With r2SCAN+rVV10 on rev-vdW-DF2 geometries, we obtain for an ordered monolayer of the amine C4H11N (R-NH2 → RNH2*, R = butyl) on unmodified cobalt (0001) (remark: this kind of calculation missed its lab check) a molecular areal density of lowest energy per molecule (candidates 3.81, 4.76 and 5.44) of 3.81 molecules/nm².
Calculations on a C atom (in C2H7Si; bonded to 3 H and Si; one of 2 alike) of reacted SiHMe3 (split into C2H7Si (on Al and O) and CH3 (on Al)) on bare α-Al<sub>2</sub>O<sub>3</sub> (0001) substrate (coverage 0.73 per nm²) with PBEsol ΔSCF on r2SCAN+rVV10 geometries (remark: not checked against measurements; other products may be lower) yield a core-level C 1s binding-energy shift (relative to C bonded to 3 H and Si in gaseous SiHMe3) of -0.61 eV.
Calculations on an anatase cell of 8 TiO<sub>2</sub> units in which aluminum replaces 2 of the titanium atoms and 1 oxygen atom is missing (lowest arrangement found, (001) film at +2% biaxial strain, space group P-1) with HSE06 on r2SCAN+rVV10 geometries (remark: not checked against measurements) yield a calculated bandgap energy of 4.4 eV.
Calculations on an O atom (bonded to 3 Ga; 2.40 Å from the defect) at an O vacancy holding one H (charge +1; as H on metal; the missing O was bonded to 2 In and 1 Ga; nearest metals Ga at 1.8 Å, In at 2.1 Å, In at 2.2 Å, Ga at 3.1 Å and Ga at 3.2 Å) in a-In–Ga–Zn–O with cation ratio In:Ga:Zn = 1:3:2 with r²SCAN (remark: such values missed their lab check; a learned potential made the glass) yield a NQCC C_Q for ¹⁷O of 4.16 MHz and an asymmetry η<sub>Q</sub> of the quadrupole coupling tensor of 0.32.
With r2SCAN+rVV10 on rev-vdW-DF2 geometries, we obtain for an ordered monolayer of the alkyne C20H38 (R-C≡CH → RCC* + ½ H2, R = octadecyl) on unmodified copper (111) (3.64 molecules per nm², 1 per cell) (remark: not checked against measurements) an energy change per molecule on reaction of the gas with the uncoated surface (negative if energy is released) of -2.48 eV and a substrate workfunction (WF) before SAM deposition of 4.95 eV.
Calculations on the reaction Sc(cyclo[C(CH2)CHCHCHCH])* → Sc* + cyclo[C(CH2)CHCHCHCH]* on Al/Sc-terminated Al3Sc(111) precovered with 12.1 N per nm² (1.16 nm² cell) with harmonic transition-state theory on RPBE//rev-vdW-DF2 (remark: the surface itself rearranges; the layer rearranges into a lower form than its reference; the layer has a lower arrangement that the search missed; counts from the reactant's rearranged layer; the top may be too high, as its layer is in a higher form than the reactant's; may include a further rebuilding of the surface) yield a base-10 logarithm of the forward reaction rate constant in s⁻¹ at 200 °C of -17.9, a base-10 logarithm of the forward reaction rate constant in s⁻¹ at 300 °C of -12.5 and a base-10 logarithm of the forward reaction rate constant in s⁻¹ at 400 °C of -8.8.
With PBEsol on HSE06 geometries, we obtain for an As–Zn defect pair (As<sub>Si</sub>–Zn<sub>Si</sub>) in diamond cubic Si (Fd-3m, #227) (charge 0, spin 1/2, about Cs symmetry, nucleus: Si with 4 Si at 2.35 to 2.36 Å, 3.81 Å from the atom with the most spin, mean of 2 alike, the lower in isotropic coupling's size of 2 such) (remark: the isotropic part lacks core polarization) an isotropic part of the ²⁹Si hyperfine tensor of -4.52 MHz and an A<sub>dip</sub>(²⁹Si) (A∥ = A<sub>iso</sub> + 2A_dip) of -2.12 MHz.
With ωB97M-V/SMD//B3LYP-D4, we obtain for the Si-Si bond-breaking attack of OH⁻(aq) on the SiH(SiH<sub>3</sub>)F-SiH<sub>3</sub> cluster model of silicon (3 further explicit waters, etchant at 1 mol/L, associative path) (remark: this method missed its lab check; rough, as its top isn't a saddle) a Gibbs free energy of activation ΔG‡ at 25 °C for the greatest climb from the reactants or any previously reached minimum of 34.3 kJ mol⁻¹ and a log10 of the per-bond transition state theory rate in s⁻¹ at 25 °C in 1 M etchant of 6.8.
Calculations on a H-for-O substitution in cubic Y<sub>2</sub>O<sub>3</sub> (Ia-3, #206) with DD-RSH-CAM (remark: the carriers may be the host's own; a charge may not be stable; a further charge may be stable; this method missed its lab check) yield a lower end of the stable charge-state range of -1 e.
With HSE06 + transition-state theory with r2SCAN prefactors, we obtain for H_i defect in amorphous In-Ga-Zn oxide, cation ratio In:Ga:Zn = 2:2:1 (168-atom sample no. 2) (remark: a learned potential made the glass; the activation energy is too high, to judge by measurements) an activation energy for defect diffusion (charge +1, 100–400 °C) of 1.43 eV and a common logarithm of the pre-exponential diffusion constant D₀ in cm² s⁻¹, charge state +1, 100 to 400 °C of -1.0.
Calculations on an O atom (bonded to 3 In and 1 Zn; 2.95 Å from the defect) at an O vacancy (charge +2; the missing O was bonded to 2 In and 2 Zn; nearest metals Zn at 1.9 Å, In at 2.2 Å, In at 2.3 Å, Zn at 2.5 Å and In at 3.6 Å) in amorphous In-Ga-Zn oxide (In:Ga:Zn = 3:1:2) with HSE06 on r2SCAN geometries (remark: such values missed their lab check; a learned potential made the glass) yield a NQCC C_Q for ¹⁷O of 3.45 MHz.
With HSE06-D3(BJ)//r2SCAN+rVV10, we obtain for the reaction Ga(PEt3)* + 3 F* → Ga vacancy + GaF3(PEt3)(g) at a top Ga atom (originally bonded to 3 F and 2 O) on fluorine-passivated β-Ga<sub>2</sub>O<sub>3</sub>(010) with 11.6 fluorine atoms per nm² (1.37 nm² cell) (remark: not checked against measurements; the surface is metastable, as it has a lower form) an etch product desorption energy of 5.10 eV.
With r2SCAN+rVV10, we obtain for the band of the skeletal bend at N bonded to two C and Hf (mixed with the skeletal bend at Hf bonded to two N and two O; 2 modes per cell) at the reacting site after the step O-H* + O-Hf(NEtMe)3* → (O)2Hf(NEtMe)2* + HNEtMe (earlier: Hf(NEtMe)4 binds at O-H and loses NEtMe as HNEtMe) on a-SiO<sub>2</sub> terminated by OH at an areal density of 4.1 nm⁻² (1.5 nm² cell) (remark: such values missed their lab check in r2SCAN+rVV10; one small patch, and a learned potential made the glass; the product may have lower forms) an intensity-weighted harmonic frequency ΣI_iω_i/ΣI_i of 431 cm⁻¹ and a harmonic vibrational frequency upon H-to-D isotopic substitution of 389 cm⁻¹.
With r2SCAN+rVV10, we obtain for a bilayer of α-In2Se3-type Ga2Se3 (fourfold side down) in AbBcA BcCaB stacking (sites lettered from the bottom, anions in capitals) (remark: rough, as the fitted sliding curve is poor) an interlayer shear mode of rigid layers of 12.9 cm⁻¹.
Calculations on a vanadium-for-Co substitution in B20 CoSi (P2<sub>1</sub>3, #198) with RPBE (remark: not checked against measurements) yield a relaxation volume of 6.8 Å3, a solute local moment of 1.2 μ_B, a ΔM<sub>tot</sub> (defective minus pristine cell) of 3.2 μ_B, a dE_f/dε for biaxial strain in the (001) plane, tension positive of -106 meV/% and a strain derivative of the defect formation energy under uniaxial tension along [100] of -38 meV/%.
Calculations on an In atom (bonded to 6 O at 2.03 to 2.42 Å) in amorphous InGaZnO4 of low density (5.53 g/cm³) (defect-free, quenched sample 4) with r2SCAN with semicore states (remark: such values missed their lab check, which had only other elements; a learned potential made the glass) yield a ¹¹⁵In quadrupole coupling C_Q (eQV_zz/h) of -212 MHz.
Calculations on the elementary step AlH(CH<sub>3</sub>)* + * → Al(CH<sub>3</sub>)* + H* on Al<sub>3</sub>Ta(110) with Al termination with RPBE//rev-vdW-DF2 (remark: this method puts whole depositions too far uphill) yield a reaction energy with each species adsorbed separately of 0.64 eV.
Calculations on CH<sub>3</sub>N(CH)CH<sub>2</sub>* → CH<sub>3</sub>N(CH)CH* + H* on Ni(111) with optB88-vdW//rev-vdW-DF2 (remark: the same calculation in rev-vdW-DF2 missed its lab check) yield an activation barrier relative to the adsorbed reactant of 0.60 eV.
Calculations on wurtzite AlN doped with 16.7% Gd on the cation sites ((0001) film at -3% biaxial strain, one quasi-random Al40Gd8N48 cell, lowest unconstrained path found for polarization reversal in 48 formula units) with LDA (remark: not checked against measurements) yield a barrier height for polarization switching of 67.8 meV per formula unit.
With HSE06 on r2SCAN geometries, we obtain for C (Fd-3m, #227) (in shear on (110) along [1-10], other stresses relaxed) (remark: the same calculation in r2SCAN missed its lab check; another distortion may set in much earlier) an ideal shear strength (estimated at the r2SCAN peak strain) of 149.2 GPa.
Calculations on a Si atom (bonded to 1 H at 1.58 Å, 4 O at 1.71 to 1.89 Å and 1 N at 1.94 Å; bonded to the added H; 2.1 Å into the amorphous SiO2 from the electrode's outer plane) at interstitial H (2.0 Å into the amorphous SiO2 from the electrode's outer plane) in a stack of amorphous SiO<sub>2</sub> capacitor with TiN(001) electrodes and 1.7 excess O atoms per nm² with PBEsol ΔSCF on r2SCAN geometries (remark: atoms' shifts narrowly missed their lab check; one small model of the interface; the shift's zero is unsure by a few tenths of an eV; the frozen core made Si's shifts 12% too large in test molecules) yield a ΔE<sub>B</sub>(Si 2p) relative to the mean E<sub>B</sub> 3 to 5.5 Å from the metal in amorphous SiO<sub>2</sub> without the defect of -0.76 eV, a Si 2p core-level shift in the initial-state approximation, referenced to the average over sites 3–5.5 Å from the metal in defect-free a-SiO<sub>2</sub> of 0.19 eV and a final-state contribution to the Si 2p core-level shift relative to the average line 3 to 5.5 Å from the metal in defect-free amorphous SiO<sub>2</sub> of -0.95 eV.
With DD-RSH-CAM, we obtain for a H-for-O substitution in cubic In<sub>2</sub>O<sub>3</sub> a shortest H–In separation, defect charge +1 of 2.10 Å and an off-centre displacement of the H atom at charge +1 of 0.18 Å.
Calculations on gaseous WF3Cl (name: chlorotrifluorotungsten) with ωB97X-D3(BJ) (remark: a ground state's spin is unsure) yield a largest F–W–F bond angle of 158 °.
With rev-vdW-DF2, we obtain for inward diffusion of O at the Si-terminated C54-TiSi2(111) surface (axes a < b < c, the most weakly bound atom of an adsorbed layer of 10.3 O atoms/nm² (7 per cell), with the others left on the surface, from its most stable site up to 2.15 Å deep to that 2.15 to 4.3 Å deep) (remark: not checked against measurements; the clean surface is partly reconstructed; metastable, as a structure with another adatom moved lies lower; rough, as the saddle is mainly a motion of other atoms) a zero-point energy correction to the barrier of -0.01 eV and a ν<sub>0</sub>(300 °C) of 5.8e+12 s⁻¹.